Simulation summary

| Formula | Symmetry | Case | Theory | Result |
|---|---|---|---|---|
| MgSnP2O7 | P21/c, monoclinic | 119Sn Mössbauer spectrum | r²SCAN | Sn Mössbauer isomer shift with respect to CaSnO3 or SnO2 3.80 mm/s; ΔEQ(Sn) 1.68 mm/s; principal EFG component Vzz at the Sn site -20.1 ×10²¹ V/m²; η of the EFG at Sn 0.27 |
| Hf2SnSb3 | P-4m2 | 119Sn Mössbauer spectrum | r²SCAN | Sn Mössbauer isomer shift with respect to CaSnO3 or SnO2 2.00 mm/s; ΔEQ(Sn) 2.16 mm/s; principal EFG component Vzz at the Sn site -26.0 ×10²¹ V/m²; η of the EFG at Sn 0.00 |
| NbNiSn | P63/mmc, hexagonal | 119Sn Mössbauer spectrum | r²SCAN | Sn Mössbauer isomer shift with respect to CaSnO3 or SnO2 1.45 mm/s; ΔEQ(Sn) -1.09 mm/s; principal EFG component Vzz at the Sn site 13.1 ×10²¹ V/m²; η of the EFG at Sn 0.00 |
| CaLaAuSn | F-43m, cubic | 119Sn Mössbauer spectrum | r²SCAN | Sn Mössbauer isomer shift with respect to CaSnO3 or SnO2 2.01 mm/s; ΔEQ(Sn) 0.00 mm/s |
| YCuSnTeSe2 | Cmcm | 119Sn Mössbauer spectrum | r2SCAN+rVV10 | Sn Mössbauer isomer shift with respect to CaSnO3 or SnO2 3.85 mm/s; ΔEQ(Sn) -0.34 mm/s; principal EFG component Vzz at the Sn site 4.05 ×10²¹ V/m²; η of the EFG at Sn 0.37 |
| Cs2SnBr5Cl | I4mm, tetragonal | 119Sn Mössbauer spectrum | r2SCAN+rVV10 | Sn Mössbauer isomer shift with respect to CaSnO3 or SnO2 0.98 mm/s; ΔEQ(Sn) -0.02 mm/s; principal EFG component Vzz at the Sn site 0.25 ×10²¹ V/m²; η of the EFG at Sn 0.00 |
| Cr3Si-type Mo3Sn | - | 119Sn Mössbauer spectrum | r²SCAN | Sn Mössbauer isomer shift with respect to CaSnO3 or SnO2 1.26 mm/s; ΔEQ(Sn) 0.00 mm/s |
| Ca8Pd2Sn | C2/m, monoclinic | 119Sn Mössbauer spectrum | r²SCAN | Sn Mössbauer isomer shift with respect to CaSnO3 or SnO2 1.87 mm/s; ΔEQ(Sn) -0.71 mm/s; principal EFG component Vzz at the Sn site 8.36 ×10²¹ V/m²; η of the EFG at Sn 0.43 |
| C18H18SiSn | P-1, triclinic | 119Sn Mössbauer spectrum | r2SCAN+rVV10 | Sn Mössbauer isomer shift with respect to CaSnO3 or SnO2 1.33 mm/s; ΔEQ(Sn) -0.25 mm/s; principal EFG component Vzz at the Sn site 2.81 ×10²¹ V/m²; η of the EFG at Sn 0.76 |
| Zr6SnO2F22 | P63mc, hexagonal | 119Sn Mössbauer spectrum | r²SCAN | Sn Mössbauer isomer shift with respect to CaSnO3 or SnO2 4.53 mm/s; ΔEQ(Sn) 0.13 mm/s; principal EFG component Vzz at the Sn site -1.61 ×10²¹ V/m²; η of the EFG at Sn 0.00 |
| In9Ga2Sn | P4/mmm, tetragonal | 119Sn Mössbauer spectrum | r²SCAN | Sn Mössbauer isomer shift with respect to CaSnO3 or SnO2 2.83 mm/s; ΔEQ(Sn) -0.48 mm/s; principal EFG component Vzz at the Sn site 5.82 ×10²¹ V/m²; η of the EFG at Sn 0.02 |
| YAg2Sn | Pmmn, orthorhombic | 119Sn Mössbauer spectrum | r²SCAN | Sn Mössbauer isomer shift with respect to CaSnO3 or SnO2 1.77 mm/s; ΔEQ(Sn) 0.94 mm/s; principal EFG component Vzz at the Sn site -10.9 ×10²¹ V/m²; η of the EFG at Sn 0.48 |
| Rb2PbSnBi2 | P3m1 | 119Sn Mössbauer spectrum | r2SCAN+rVV10 | Sn Mössbauer isomer shift with respect to CaSnO3 or SnO2 2.52 mm/s; ΔEQ(Sn) 1.05 mm/s; principal EFG component Vzz at the Sn site -12.7 ×10²¹ V/m²; η of the EFG at Sn 0.00 |
| Zr4CoSn | P4/mcc | 119Sn Mössbauer spectrum | r²SCAN | Sn Mössbauer isomer shift with respect to CaSnO3 or SnO2 1.75 mm/s; ΔEQ(Sn) -1.49 mm/s; principal EFG component Vzz at the Sn site 17.9 ×10²¹ V/m²; η of the EFG at Sn 0.00 |
| CaMg2Sn2 | I4/mmm, tetragonal | 119Sn Mössbauer spectrum | r²SCAN | Sn Mössbauer isomer shift with respect to CaSnO3 or SnO2 1.90 mm/s; ΔEQ(Sn) -1.16 mm/s; principal EFG component Vzz at the Sn site 14.0 ×10²¹ V/m²; η of the EFG at Sn 0.00 |
| Y3Al4Sn2 | C2/m | 119Sn Mössbauer spectrum | r²SCAN | Sn Mössbauer isomer shift with respect to CaSnO3 or SnO2 1.63 mm/s; ΔEQ(Sn) 0.41 mm/s; principal EFG component Vzz at the Sn site -4.90 ×10²¹ V/m²; η of the EFG at Sn 0.18 |
| RbFe2SnBr8 | P1, triclinic | 119Sn Mössbauer spectrum | r2SCAN+rVV10 | Sn Mössbauer isomer shift with respect to CaSnO3 or SnO2 3.93 mm/s; ΔEQ(Sn) 0.70 mm/s; principal EFG component Vzz at the Sn site -8.02 ×10²¹ V/m²; η of the EFG at Sn 0.58 |
| Cr3SnN | P-4m2, tetragonal | 119Sn Mössbauer spectrum | r²SCAN | Sn Mössbauer isomer shift with respect to CaSnO3 or SnO2 1.68 mm/s; ΔEQ(Sn) -0.37 mm/s; principal EFG component Vzz at the Sn site 4.47 ×10²¹ V/m²; η of the EFG at Sn 0.00 |
| SrCu2Sn2 | I4/mmm | 119Sn Mössbauer spectrum | r²SCAN | Sn Mössbauer isomer shift with respect to CaSnO3 or SnO2 1.88 mm/s; ΔEQ(Sn) -0.94 mm/s; principal EFG component Vzz at the Sn site 11.4 ×10²¹ V/m²; η of the EFG at Sn 0.00 |
| MnSn(PO4)2 | P21/m, monoclinic | 119Sn Mössbauer spectrum | r²SCAN | Sn Mössbauer isomer shift with respect to CaSnO3 or SnO2 -0.06 mm/s; ΔEQ(Sn) -0.79 mm/s; principal EFG component Vzz at the Sn site 8.68 ×10²¹ V/m²; η of the EFG at Sn 0.78 |
| Ag3Au4Sn | I4/mmm | 119Sn Mössbauer spectrum | r²SCAN | Sn Mössbauer isomer shift with respect to CaSnO3 or SnO2 2.17 mm/s; ΔEQ(Sn) -0.22 mm/s; principal EFG component Vzz at the Sn site 2.62 ×10²¹ V/m²; η of the EFG at Sn 0.00 |
| SnB2S4 | P21/c, monoclinic | 119Sn Mössbauer spectrum | r²SCAN | Sn Mössbauer isomer shift with respect to CaSnO3 or SnO2 3.88 mm/s; ΔEQ(Sn) -0.82 mm/s; principal EFG component Vzz at the Sn site 9.22 ×10²¹ V/m²; η of the EFG at Sn 0.66 |
| SnGe2As4 | P-42m, tetragonal | 119Sn Mössbauer spectrum | r2SCAN+rVV10 | Sn Mössbauer isomer shift with respect to CaSnO3 or SnO2 1.87 mm/s; ΔEQ(Sn) 0.05 mm/s; principal EFG component Vzz at the Sn site -0.66 ×10²¹ V/m²; η of the EFG at Sn 0.00 |
| Cu6CoSnS8 | F-43m, cubic | 119Sn Mössbauer spectrum | r²SCAN | Sn Mössbauer isomer shift with respect to CaSnO3 or SnO2 1.55 mm/s; ΔEQ(Sn) 0.00 mm/s |
| SrSnN | P4/nmm, tetragonal | 119Sn Mössbauer spectrum | r²SCAN | Sn Mössbauer isomer shift with respect to CaSnO3 or SnO2 2.06 mm/s; ΔEQ(Sn) 1.57 mm/s; principal EFG component Vzz at the Sn site -19.0 ×10²¹ V/m²; η of the EFG at Sn 0.00 |
| Sc4SnSbTe2 | P2/m, monoclinic | 119Sn Mössbauer spectrum | r2SCAN+rVV10 | Sn Mössbauer isomer shift with respect to CaSnO3 or SnO2 1.89 mm/s; ΔEQ(Sn) 0.03 mm/s |
| La6Sn2NF | Fm-3m | 119Sn Mössbauer spectrum | r2SCAN+rVV10 | Sn Mössbauer isomer shift with respect to CaSnO3 or SnO2 1.76 mm/s; ΔEQ(Sn) 0.00 mm/s |
| In4Sn | C2/m | 119Sn Mössbauer spectrum | r²SCAN | Sn Mössbauer isomer shift with respect to CaSnO3 or SnO2 2.88 mm/s |
| Rb3Mn2SnCl9 | P-3m1, trigonal | 119Sn Mössbauer spectrum | r2SCAN+rVV10 | Sn Mössbauer isomer shift with respect to CaSnO3 or SnO2 4.33 mm/s; ΔEQ(Sn) 0.08 mm/s; principal EFG component Vzz at the Sn site -0.93 ×10²¹ V/m²; η of the EFG at Sn 0.00 |
| Sr2CrSnO6 | C2/m, monoclinic | 119Sn Mössbauer spectrum | r²SCAN | Sn Mössbauer isomer shift with respect to CaSnO3 or SnO2 0.03 mm/s; ΔEQ(Sn) 0.41 mm/s; principal EFG component Vzz at the Sn site -4.96 ×10²¹ V/m²; η of the EFG at Sn 0.19 |
| La10Sn3Sb3 | P-62m | 119Sn Mössbauer spectrum | r²SCAN | Sn Mössbauer isomer shift with respect to CaSnO3 or SnO2 1.87 mm/s; ΔEQ(Sn) -0.63 mm/s; principal EFG component Vzz at the Sn site 7.19 ×10²¹ V/m²; η of the EFG at Sn 0.63 |
| ZrRuSn | P4/nmm, tetragonal | 119Sn Mössbauer spectrum | r²SCAN | Sn Mössbauer isomer shift with respect to CaSnO3 or SnO2 1.67 mm/s; ΔEQ(Sn) 0.37 mm/s; principal EFG component Vzz at the Sn site -4.48 ×10²¹ V/m²; η of the EFG at Sn 0.00 |